Computed values

Compound & Symmetry & System & experiment & Functional & Result \\
\hline
Li2TlAsS4 & I-42m & - & - & DFT (r2SCAN) & onset of the high-absorption region (α ≥ 10/μm) 3.181 eV; R(589 nm) 21.55 %; index of refraction n for 589 nm light 2.729; 589 nm extinction coefficient 0.096; index of refraction n for 193 nm light 2.307; 193 nm extinction coefficient 1.927 \\
AgBC$_{4}$P$_{4}$ & P-43m, #215 & - & - & GW (G₀W₀@HSE06) & onset of the high-absorption region (α ≥ 10/μm) 5.627 eV; R(589 nm) 9.341 %; index of refraction n for 589 nm light 1.880; 589 nm extinction coefficient 0.000; index of refraction n for 193 nm light 2.291; 193 nm extinction coefficient 2.248 \\
Cu2CdSiO2Te2 & C2 & - & - & hybrid DFT (HSE06) & onset of the high-absorption region (α ≥ 10/μm) 2.752 eV; R(589 nm) 25.92 %; index of refraction n for 589 nm light 3.070; 589 nm extinction coefficient 0.111; index of refraction n for 193 nm light 1.964; 193 nm extinction coefficient 1.684 \\
HfSn$_{2}$S$_{4}$Se$_{2}$ & P-3m1, #164 & - & - & TASK & onset of the high-absorption region (α ≥ 10/μm) 2.936 eV; R(589 nm) 23.75 %; index of refraction n for 589 nm light 2.900; 589 nm extinction coefficient 0.047; index of refraction n for 193 nm light 2.868; 193 nm extinction coefficient 1.770 \\
ScAl6GaN8 & P3m1 & +1.2% uniaxial strain along [0001] & - & DD-RSH-CAM & onset of the high-absorption region (α ≥ 10/μm) 5.807 eV; R(589 nm) 11.76 %; index of refraction n for 589 nm light 2.044; 589 nm extinction coefficient 0.000; index of refraction n for 193 nm light 2.458; 193 nm extinction coefficient 0.353 \\
FrNa$_{2}$LiCu$_{2}$P$_{2}$ & C2/m, #12 & at 3 GPa & - & DFT (PBEsol) & onset of the high-absorption region (α ≥ 10/μm) 1.262 eV; R(589 nm) 35.29 %; index of refraction n for 589 nm light 3.474; 589 nm extinction coefficient 1.207; index of refraction n for 193 nm light 1.262; 193 nm extinction coefficient 1.303 \\
NaYSSe & R3m, #160 & applied [0001]–[1-100] shear of +4.5% & - & mBJ & onset of the high-absorption region (α ≥ 10/μm) 3.616 eV; R(589 nm) 16.31 %; index of refraction n for 589 nm light 2.355; 589 nm extinction coefficient 0.000; index of refraction n for 193 nm light 2.090; 193 nm extinction coefficient 1.669 \\
cinnabar-type cadmium(II) telluride & - & applied [11-20]–[0001] shear of +2.4% & unstrained CdTe (F-43m): refractive index 2.67 (below the gap) & DFT (r2SCAN) & onset of the high-absorption region (α ≥ 10/μm) 2.383 eV; R(589 nm) 33.68 %; index of refraction n for 589 nm light 3.748; 589 nm extinction coefficient 0.254; index of refraction n for 193 nm light 1.196; 193 nm extinction coefficient 2.048 \\
CaCdMo$_{2}$O$_{8}$ & I-4, #82 & - & - & r2SCAN50 & onset of the high-absorption region (α ≥ 10/μm) 8.181 eV; R(589 nm) 9.578 %; index of refraction n for 589 nm light 1.896; 589 nm extinction coefficient 0.000; index of refraction n for 193 nm light 2.166; 193 nm extinction coefficient 0.000 \\
4H-zinc monosulfide & P6$_{3}$mc, #186 & ε$_{biax}$ = -0.5% in the (11-20) plane & unstrained ZnS (sphalerite, F-43m): refractive index 2.37 (at 589 nm) & hybrid DFT (HSE06) & onset of the high-absorption region (α ≥ 10/μm) 4.768 eV; R(589 nm) 15.45 %; index of refraction n for 589 nm light 2.296; 589 nm extinction coefficient 0.000; index of refraction n for 193 nm light 2.996; 193 nm extinction coefficient 1.159 \\
Ge2PN3 & P21 & - & - & DFT (r2SCAN) & onset of the high-absorption region (α ≥ 10/μm) 2.120 eV; R(589 nm) 34.25 %; index of refraction n for 589 nm light 3.768; 589 nm extinction coefficient 0.438; index of refraction n for 193 nm light 2.261; 193 nm extinction coefficient 1.611 \\
HgPbS & P3m1 & - & - & DFT (r2SCAN) & onset of the high-absorption region (α ≥ 10/μm) 1.508 eV; R(589 nm) 45.14 %; index of refraction n for 589 nm light 4.541; 589 nm extinction coefficient 1.551; index of refraction n for 193 nm light 0.882; 193 nm extinction coefficient 1.847 \\
H$_{4}$Pb$_{2}$CuO$_{4}$Cl$_{2}$ & P4mm, #99 & - & refractive index 1.98 (diaboleite, single crystal) & LC-ωPBE & onset of the high-absorption region (α ≥ 10/μm) 10.87 eV; R(589 nm) 5.316 %; index of refraction n for 589 nm light 1.599; 589 nm extinction coefficient 0.000; index of refraction n for 193 nm light 1.684; 193 nm extinction coefficient 0.000 \\
Al$_{3}$B$_{3}$N$_{3}$SbP$_{2}$ & P31m, #157 & ε$_{biax}$ = +0.75% in the (0001) plane & - & GW (G₀W₀@HSE06) & onset of the high-absorption region (α ≥ 10/μm) 3.681 eV; R(589 nm) 22.68 %; index of refraction n for 589 nm light 2.818; 589 nm extinction coefficient 0.032; index of refraction n for 193 nm light 2.629; 193 nm extinction coefficient 1.744 \\
Ge$_{2}$ZrSnO$_{6}$ & P4/mmm, #123 & - & - & evGW0@r2SCAN & onset of the high-absorption region (α ≥ 10/μm) 3.149 eV; R(589 nm) 23.56 %; index of refraction n for 589 nm light 2.887; 589 nm extinction coefficient 0.000; index of refraction n for 193 nm light 1.245; 193 nm extinction coefficient 1.378 \\
antimony sulfide bromide & P3m1, #156 & - & - & DD-RSH-CAM & onset of the high-absorption region (α ≥ 10/μm) 2.358 eV; R(589 nm) 31.50 %; index of refraction n for 589 nm light 3.555; 589 nm extinction coefficient 0.108; index of refraction n for 193 nm light 1.385; 193 nm extinction coefficient 2.527 \\
Ba3Ga3Si2SbO14 & P321 & - & - & r2SCAN0 & onset of the high-absorption region (α ≥ 10/μm) 7.191 eV; R(589 nm) 6.639 %; index of refraction n for 589 nm light 1.694; 589 nm extinction coefficient 0.000; index of refraction n for 193 nm light 1.910; 193 nm extinction coefficient 0.000 \\
HfTiGe$_{2}$O$_{8}$ & I-4, #82 & ε$_{biax}$ = -0.8% in the (001) plane & - & hybrid DFT (HSE06) & onset of the high-absorption region (α ≥ 10/μm) 4.475 eV; R(589 nm) 13.54 %; index of refraction n for 589 nm light 2.165; 589 nm extinction coefficient 0.000; index of refraction n for 193 nm light 2.598; 193 nm extinction coefficient 0.704 \\
lead monotelluride & P6$_{3}$/mmc, #194 & +2% uniaxial deformation along [0001] & unstrained PbTe (Fm-3m): refractive index 5.73 (long-wavelength limit, n infinity) & WC & onset of the high-absorption region (α ≥ 10/μm) 1.393 eV; R(589 nm) 62.63 %; index of refraction n for 589 nm light 4.725; 589 nm extinction coefficient 4.219; index of refraction n for 193 nm light 0.546; 193 nm extinction coefficient 1.704 \\
dimagnesium iron hexahydride & Fm-3m, #225 & - & - & PBE0 & onset of the high-absorption region (α ≥ 10/μm) 5.820 eV; R(589 nm) 12.05 %; index of refraction n for 589 nm light 2.063; 589 nm extinction coefficient 0.000; index of refraction n for 193 nm light 2.505; 193 nm extinction coefficient 0.082 \\
dipotassium monoxide & Pnma, #62 & - & - & DFT (r2SCAN) & onset of the high-absorption region (α ≥ 10/μm) 4.282 eV; R(589 nm) 8.603 %; index of refraction n for 589 nm light 1.830; 589 nm extinction coefficient 0.000; index of refraction n for 193 nm light 1.332; 193 nm extinction coefficient 0.919 \\
BaBi$_{2}$S$_{4}$ & Cmcm, #63 & in the SrBi$_{2}$S$_{4}$ lattice & - & hybrid DFT (HSE06) & onset of the high-absorption region (α ≥ 10/μm) 2.476 eV; R(589 nm) 33.46 %; index of refraction n for 589 nm light 3.741; index of refraction n for 193 nm light 1.377; 193 nm extinction coefficient 1.615 \\
YBO3 & R-3c & - & - & rSCAN & onset of the high-absorption region (α ≥ 10/μm) 6.805 eV; R(589 nm) 8.245 %; index of refraction n for 589 nm light 1.806; 589 nm extinction coefficient 0.000; index of refraction n for 193 nm light 2.281; 193 nm extinction coefficient 0.054 \\
K$_{2}$RuH$_{6}$ & P-3m1, #164 & - & - & hybrid DFT (HSE06) & onset of the high-absorption region (α ≥ 10/μm) 2.715 eV; R(589 nm) 17.18 %; index of refraction n for 589 nm light 2.416; 589 nm extinction coefficient 0.006; index of refraction n for 193 nm light 2.547; 193 nm extinction coefficient 0.775 \\